Calculated properties

## rutile GeO2 [P4_2/mnm, no. 136], substitutional N on the O site paired with substitutional N on the O site, charge -1, C1 symmetry, local vibrational mode: the highest of 2
r²SCAN results
remark: its lab check passed, but had no case like this
harmonic frequency: 952 1/cm
harmonic frequency with ¹⁵N substituted for ¹⁴N at both N atoms of the defect: 926 1/cm
harmonic frequency with ¹⁸O substituted for ¹⁶O at a nearby O site: 947 1/cm

## intermetallic RuAl [Pm-3m, no. 221], germanium atoms randomly occupying aluminum lattice sites, 12% of Al sites, equivalent to 6.1 per 100 total lattice sites
PBEsol results
atomic RMSD from ideal lattice sites: 0.03 Å
peak principal strain w.r.t. the perfect crystal of equal volume, any cell, error up to 2 percentage points: 0.1 %

## H-terminated Ge(100)-(2×1) with one H per dimer atom, reaction Ge-H* + SiH(NMe2)3 → Ge-SiH(NMe2)2* + HNMe2 (ligand exchange on a hydrogen-ended surface), 1.28 nm² slab cell
RPBE//r2SCAN+rVV10 results
remark: not checked against measurements; includes a rearrangement after desorption
effective energy barrier including the desorption step (largest climb from any state to any later state): 1.41 eV

## clean rutile-TiO2(110) slab, adsorbed product of the step Si2Cl6 → SiCl3* + SiCl3* (SiCl3 = trichlorosilyl), surface coverage 0.87 nm⁻²
r2SCAN on r2SCAN+rVV10 geometries results
remark: the product may have lower forms
vacuum level (VL) shift due to the adsorbate, referenced to the adsorbate-free surface: 0.21 eV

## Mo(110)-(2×1)-O, 0.5 ML O in threefold hollow sites, one impact of a neutral 50 eV Ar atom, perpendicular incidence, target point 0.1 Å from the highest Mo, line 1.77 Å from O lying 1.1 Å above the top and 1.78 Å from O lying 1.1 Å above the top, substrate at 0 K
r²SCAN results
remark: not checked against measurements; one trajectory, not a mean
reaction energy for initial slab + free projectile → relaxed slab + outgoing species at rest: 0.91 eV

## monoclinic HfO2 [P21/c], Sr on Hf's site next to Ta on Hf's site, charge 0, spin 1/2, about C1 symmetry, nucleus: Ta with 7 O at 1.86 to 2.23 Å, part of the defect, 3.87 Å from the atom with the most spin
DD-PBE0 on HSE06 geometries results
integrated spin magnetization in the atom's Voronoi volume: 0.000 electrons

## the aqueous cleavage of the Si-H bond of SiH(CH3)2-H (a cluster model of hydrogen-rich SiC or SiCO) by OH⁻, 3 further explicit waters, etchant at 1 mol/L, associative path
LC-ωPBE-D3(BJ)/SMD//B3LYP-D4 results
remark: this method missed its lab check; in ωB97M-V/SMD it lies below a neighboring minimum, so is no barrier from that side
free energy of the H-transfer transition state TS3 relative to the isolated reactants at 25 °C: 43.1 kJ/mol

## amorphous 1:1:2 indium-gallium-zinc oxide, O atom (bonded to 4 Zn; 3.11 Å from the defect) at an O vacancy (charge +2; the missing O was bonded to 1 Ga and 3 Zn; nearest metals Zn at 1.7 Å, Zn at 2.4 Å, Ga at 2.4 Å, Zn at 3.0 Å and Ga at 3.3 Å)
r²SCAN results
remark: such values missed their lab check; a learned potential made the glass; includes a lasting rearrangement of the glass; the sign means little, as η is near 1
¹⁷O quadrupolar coupling constant C_Q: 1.05 MHz
quadrupolar asymmetry parameter η_Q: 0.92

## clean strained Si(001)-(2×1), ε_∥ = +3.0%, neutral Pb atom on Si's site, 2.51 nm² slab cell
HSE06-D3(BJ)//r2SCAN+rVV10 results
remark: r2SCAN+rVV10 missed its lab check
E_seg, 9th → 1st (outermost) layer (negative if favorable): -1.44 eV
energy of the atom in the second layer relative to the ninth layer: -0.36 eV
segregation energy from the ninth to the third atomic layer (between the dimer rows), negative if favourable: -0.43 eV
segregation energy to the 3rd atomic layer from the 9th, under a dimer row (negative = energetically favored): 0.04 eV
fourth-layer segregation energy between the dimer rows, referenced to the ninth layer, negative if favourable: -0.31 eV
E_seg(9→4), site below a dimer row, negative = favourable: 0.20 eV

## nickel silicide Ni3Si [Pm-3m, no. 221], vacancy-mediated migration of In, initial In substitution on the Ni sublattice with an Ni vacancy, most stable pair places In on a Si site, chemical-potential bounds set by the pure elements or zero vacancy formation energy, no other compounds considered
RPBE on r2SCAN geometries results
remark: the same calculation in r2SCAN missed its lab check; an upper bound; diffusion in real samples may be far faster
Q with thermal equilibrium vacancies (Ni-rich limit): 2.03 eV
Q with thermal equilibrium vacancies (Si-rich limit): 1.46 eV

## amorphous In-Zn oxide (In:Zn = 1:2), O atom (bonded to 2 In and 2 Zn; to 2 In and 1 Zn without the defect; 3.90 Å from the defect) at interstitial H (charge -1; as H on metal; nearest metals Zn at 1.6 Å, In at 1.8 Å, Zn at 2.3 Å, Zn at 3.3 Å and In at 3.4 Å)
r²SCAN results
remark: not checked against measurements; a learned potential made the glass; usually not the lowest form at this charge; without the cell's charged background, about 0.2 eV higher per unit of positive charge; with the core hole its sign may differ
O 1s binding energy shift in the initial-state approximation, relative to the O mean in the pristine film: -0.28 eV
initial-state O 1s core-level binding energy shift relative to the same atom in the defect-free structure: 0.20 eV

## InGaZnO4 with an amorphous structure, In atom (neighbours O at 2.10, 2.11, 2.14, 2.19, 2.24 and 2.34 Å; nearest metal Ga at 2.94 Å; 8.13 Å from the defect) at an O vacancy holding one H (charge 0; as H on metal; the missing O was bonded to 2 Ga and 2 Zn; nearest metals Zn at 1.7 Å, Zn at 2.0 Å, Ga at 2.2 Å, Ga at 2.4 Å and Zn at 3.4 Å)
r²SCAN results
remark: not checked against measurements; a learned potential made the glass; this method's Ga and In couplings were 30 to 70% too small in two measured radicals; the isotropic part lacks core polarization; this form is never the stable one in HSE06
¹¹⁵In Fermi contact hyperfine coupling: 69.0 MHz
¹¹⁵In A-tensor principal value (smallest by absolute value): 66.8 MHz
¹¹⁵In hyperfine coupling tensor principal component (intermediate in magnitude): 66.9 MHz
strongest principal hyperfine coupling to the indium-115 nucleus: 73.5 MHz